- AsPTe3 (No. 12), 2D sheet, 2 ML: PBE+D3(BJ) conduction-band effective mass 0.07 m0
- ScInN2 (No. 166): DFT (LDA) conduction-band effective mass 0.66 m0
- ScSbSe2Te (No. 160): DFT (LDA) conduction-band effective mass 0.50 m0
- NaNbSeS (No. 187): DFT (LDA) conduction-band effective mass 0.50 m0
- Al5InP3As3 (No. 8): DFT-PBE (remark: doubtful) conduction-band effective mass 0.34 m0
- Y3LuO6 (No. 146): DFT-PBEsol conduction-band effective mass 0.47 m0
- Rb2Pb2Sn2O7 (P-3): DFT-PBE conduction-band effective mass 0.80 m0
- Ga3Sc2AlPN5 (No. 143): DFT-PBEsol conduction-band effective mass 0.44 m0
- Mo2S3Se (No. 6), 2D sheet, 2 ML: DFT (LDA) conduction-band effective mass 0.48 m0
- orthorhombic GeS (Pnma), sheet, 1 layer: DFT-PBE conduction-band effective mass 0.27 m0
- Mg4Zn3O7 (No. 12): DFT-PBE conduction-band effective mass 0.27 m0
- In2TeSe (No. 160), 2D sheet, 2 ML: PBE+D4 conduction-band effective mass 0.14 m0
- MgCdHgZnS4 (No. 143): DFT (LDA) conduction-band effective mass 0.13 m0
- HfZrBr4Cl4 (No. 3): optB88-vdW (remark: doubtful) conduction-band effective mass 5.24 m0
- K5AuAsP (No. 186): revPBE conduction-band effective mass 0.27 m0
- RbAgIn2Br8 (No. 2): PBEsol+D3(BJ) conduction-band effective mass 0.34 m0
- anti-Ruddlesden–Popper Ca4Bi2O: DFT (r2SCAN) conduction-band effective mass 0.24 m0
- rhombohedral antimony triiodide (No. 148), 2D sheet, thickness 1 layer: PBE+D3(BJ) conduction-band effective mass 0.36 m0
- Cs3KTl4O4 (No. 1): DFT-PBEsol conduction-band effective mass 0.41 m0
- silicon arsenide, 2D sheet: DFT-PBEsol conduction-band effective mass 0.23 m0
- Cu2InAlO4 (C2/m): DFT-PBEsol conduction-band effective mass 0.53 m0
- ZrTi2Si3O12 (No. 1): DFT-PBEsol (remark: doubtful) conduction-band effective mass 7.21 m0
- Ge2TeSe (Pmc21), sheet, 4 layers: DFT (LDA) (remark: doubtful: the gap is so narrow that the bands may be inverted) conduction-band effective mass 0.18 m0
- InGaTe2 (No. 186), 2D sheet, 3 ML: PBE+D3(BJ) conduction-band effective mass 0.27 m0